DFT results

## Cs2Bi2O5 (space group P1)
HSE06 hybrid DFT results
calculated minimum direct band gap: 3.44 eV

## Mn2Co3Al (space group P-3m1), (11-20) surface
r2SCAN meta-GGA results
work function Φ: 4.56 eV

## V5C2 (space group C2/c, monoclinic)
r2SCAN meta-GGA results
E_form: -0.45 eV/atom

## NbNi4As2 (space group P42/mnm)
r2SCAN meta-GGA results
total magnetic moment per atom: 0.00 μB/atom

## Ti3Sn (space group Pm-3m, cubic)
r2SCAN+DMFT at 600 K with a fixed double counting, paramagnetic results
charge gap of the paramagnetic DMFT solution: 0.0 eV
effective mass enhancement from dynamical mean-field theory: 1.29
DMFT Sommerfeld coefficient Cel/T per formula unit: 11.7 mJ/(mol K²)
largest single-axis instantaneous local moment from dynamical mean-field theory: 1.65 μ_B
largest dynamically screened local magnetic moment along a single axis in the paramagnetic phase (DMFT): 0.29 μ_B

## Y2SbO2 (space group I4/mmm, tetragonal)
r2SCAN meta-GGA results
shear modulus: 36 GPa
Young modulus: 93 GPa

## orthorhombic NiGe (space group Pnma, orthorhombic)
r2SCAN meta-GGA results
total magnetic moment per atom: 0.00 μB/atom

## Li2B2Se5 (space group C2/c)
HSE06+D3 results
calculated electronic band gap: 2.49 eV

## Ba2CaSeO6 (space group Fm-3m)
r2SCAN meta-GGA results
volumetric mass density: 5.89 g/cm3
energy relative to competing phases: -58 meV/atom
cohesive energy of the solid: 4.95 eV/atom

## Fe7Ni5 (space group P4/mmm, tetragonal)
r2SCAN meta-GGA results
bulk modulus: 185 GPa

## Sm3GaO6 (space group Cmc21)
derived from G0W0 from HSE06 results
remark: 4f levels left out
band gap increase from HSE06 to G0W0: 0.94 eV

## spinel MgRh2O4
r2SCAN meta-GGA results
total magnetic moment per atom: 0.00 μB/atom

## Zn3TeS2 (space group Cc, monoclinic)
the Wannier-Mott model (on r2SCAN's masses and permittivity) results
remark: by the Wannier-Mott model
binding energy of the lowest-lying singlet exciton with one-shot GW energies: 0.0382 eV

## CaLa2Se4 (space group I-42d)
HSE06 hybrid DFT results
total magnetic moment per atom: 0.00 μB/atom

## ZnBeSi2N4 (space group Pc, monoclinic)
r2SCAN, under hydrostatic pressure results
B (hydrostatic compression): 221 GPa

## Ca2(CO3)F2 (space group Pbcn, orthorhombic)
HSE06 hybrid DFT results
calculated electronic band gap: 7.39 eV